compound	symmetry	method	bulk modulus [GPa]
Ti₉O₂N₄	No. 165	r²SCAN	231
W₁₀Si₃B₃	No. 42	r²SCAN	305
MgPd₆In₈	No. 148	r²SCAN	103
C₁₆H₂₀CuMo₆N₆O₂₂	No. 2	r2SCAN+rVV10	32
Hf₅In	No. 189	r²SCAN	111
Cu₂HgSnTe₂S₂	No. 5	r2SCAN+rVV10	61
MgFeAlO₄	No. 91	r2SCAN+U	198
Y₂CuAuAl₆	No. 99	r²SCAN	96
CoNi₂Cu	No. 166	r²SCAN	205
AgPt₃O₆	No. 65	r²SCAN	215
CaLaIrO₆	No. 163	r²SCAN	110
Sr6Sb3P	P21/c	r2SCAN+rVV10	32
Zr4IrPd3	Pm	r²SCAN	152
MnAl₂	No. 63	r²SCAN	101
C₁₄H₂₁NO	No. 4	r2SCAN+rVV10	12
Ti₃W(PO₄)₆	No. 146	r²SCAN	63